## Tl3Tm2ScS6 (#12)
r2SCAN meta-GGA results
electron effective mass at 9° from c*: 0.77 mₑ
effective mass of electrons at an angle of 9° to the crystallographic a axis: 0.91 mₑ
electron m* (∥ b): 0.98 mₑ

## Hf2ON2 (P1)
r2SCAN meta-GGA results
conduction-band effective mass at 18° from [110]: 0.66 mₑ
conduction-band effective mass at 6° from [1−11]: 0.73 mₑ
conduction-band effective mass at 12° from [011]: 0.79 mₑ

## Sr2MnSnO6 (P4/mmm)
r²SCAN+U results
electron mass m* in the basal (ab) plane: 0.27 mₑ

## Ra3CdGe2O8 (P-3m1)
r2SCAN meta-GGA results
electron mass m* in the basal (ab) plane: 0.32 mₑ
m_e* along c: 0.34 mₑ

## LiTbS2 (#166)
r2SCAN meta-GGA results
electron mass m* in the basal (ab) plane: 0.44 mₑ
m_e* along c: 0.54 mₑ

## AgAmBr6 (#12)
r²SCAN+rVV10 results
electron effective mass along [101]: 5.4 mₑ
conduction-band effective mass at 3° from [10−1]: 8.7 mₑ

## BaAu2SnSeS3 (P1)
r²SCAN+rVV10 results
conduction-band effective mass at 5° from [011]: 0.31 mₑ
conduction-band effective mass at 6° from [110]: 0.45 mₑ
conduction-band effective mass at 7° from [101]: 0.49 mₑ

## RbU3O9 (#65)
r²SCAN+U results
m_e* along a: 16 mₑ
m_e* along c: 24 mₑ

## inverse spinel NiFe2O4 (#74)
r²SCAN+U results
m_e* along a: 1.1 mₑ
electron m* (∥ b): 3.9 mₑ
m_e* along c: 38 mₑ

## Y2Te3 (P-1)
r²SCAN+rVV10 results
electron effective mass at 9° from the normal to the bc plane: 0.39 mₑ
conduction-band effective mass at 2° to the b direction: 0.54 mₑ
electron effective mass perpendicular to the ab plane: 11 mₑ

## BaCoRhO6 (#1)
r²SCAN+U results
electron effective mass at 8° from c*: 2.7 mₑ
effective mass of electrons at an angle of 8° to the crystallographic a axis: 8.7 mₑ

## Cs3InSb2 (#72)
r²SCAN+rVV10 results
m_e* along a: 0.20 mₑ
m_e* along c: 0.22 mₑ
electron m* (∥ b): 0.25 mₑ

## SrScInCl6 (#163)
r²SCAN+rVV10 results
electron mass m* in the basal (ab) plane: 3.6 mₑ
m_e* along c: 2.3 mₑ

## FrBi2F7 (Cmmm)
r2SCAN meta-GGA results
m_e* along c: 0.22 mₑ
electron m* (∥ b): 9.0 mₑ
m_e* along a: 14 mₑ

## Tl2Ge2Se5 (#15)
r²SCAN+rVV10 results
electron effective mass at 2° from the normal to the bc plane: 0.82 mₑ
electron m* (∥ b): 0.87 mₑ
electron effective mass along a direction 2° from [001]: 2.0 mₑ

## C24H32N10NiO10 (#2)
r²SCAN+rVV10 results
conduction-band effective mass at 12° from [01−1]: 10 mₑ
effective mass of electrons at an angle of 17° to the crystallographic a axis: 14 mₑ
conduction-band effective mass at 16° from [011]: 29 mₑ

## In2SbP (#122)
r²SCAN+rVV10 results
electron mass m* in the basal (ab) plane: 0.047 mₑ
m_e* along c: 0.042 mₑ

## CdZr2TeO8 (#65)
r2SCAN meta-GGA results
m_e* along a: 0.42 mₑ
electron m* (∥ b): 0.60 mₑ
m_e* along c: 5.0 mₑ

## RbClF4 (#15)
r2SCAN meta-GGA results
effective mass of electrons at an angle of 3° to the crystallographic a axis: 4.0 mₑ
electron m* (∥ b): 22 mₑ
electron effective mass at 3° from c*: 48 mₑ

## Li4ScOsO6 (#5)
r2SCAN meta-GGA results
effective mass of electrons at an angle of 4° to the crystallographic a axis: 3.5 mₑ
electron m* (∥ b): 11 mₑ
electron effective mass at 4° from c*: 13 mₑ

## SiC (#156)
r2SCAN meta-GGA results
electron mass m* in the basal (ab) plane: 0.31 mₑ
m_e* along c: 0.57 mₑ
experiment: SiC (4H, P63mc): electron mass = 0.29 m_e (along c, axially averaged analysis, ODCR); SiC (6H, P63mc): electron mass = 0.42 m_e (in the basal plane, 300 K, average perpendicular to c)

## Na2SiN2 (#60)
r2SCAN meta-GGA results
m_e* along c: 0.34 mₑ
electron m* (∥ b): 0.39 mₑ
m_e* along a: 0.47 mₑ

## BaHfS3 (#148)
r²SCAN+rVV10 results
electron mass m* in the basal (ab) plane: 1.9 mₑ
m_e* along c: 0.62 mₑ

## PbSCl (#12)
r²SCAN+rVV10 results
electron effective mass at 9° from c*: 0.64 mₑ
effective mass of electrons at an angle of 9° to the crystallographic a axis: 0.80 mₑ
electron m* (∥ b): 0.85 mₑ

## C4H14N2O16Se6Zn2 (#2)
r²SCAN+rVV10 results
conduction-band effective mass at 9° to the b direction: 0.86 mₑ
electron effective mass at 15° from the normal to the bc plane: 5.4 mₑ
electron effective mass at 5° from c*: 27 mₑ

## Sr2Si5N8 (#31)
r2SCAN meta-GGA results
m_e* along c: 0.68 mₑ
m_e* along a: 1.4 mₑ
electron m* (∥ b): 3.2 mₑ

## La2O2Se (#139)
r2SCAN meta-GGA results
electron mass m* in the basal (ab) plane: 0.74 mₑ
m_e* along c: 23 mₑ

## Na3AlF7 (P-1)
r2SCAN meta-GGA results
electron effective mass along [111]: 12 mₑ

## Cs2SiTe4 (#12)
r²SCAN+rVV10 results
electron m* (∥ b): 0.50 mₑ
electron effective mass along a direction 5° from [001]: 1.0 mₑ
electron effective mass at 5° from the normal to the bc plane: 2.5 mₑ

## BaZrV2O8 (P-3m1)
r2SCAN meta-GGA results
electron mass m* in the basal (ab) plane: 1.0 mₑ
m_e* along c: 3.5 mₑ

## Fr4CaMg3F12 (#166)
r2SCAN meta-GGA results
electron mass m* in the basal (ab) plane: 0.41 mₑ
m_e* along c: 0.37 mₑ

## Ba3La2UN6 (#12)
r2SCAN meta-GGA results
electron effective mass at 7° from the normal to the bc plane: 0.56 mₑ
electron effective mass along a direction 7° from [001]: 0.75 mₑ
electron m* (∥ b): 0.90 mₑ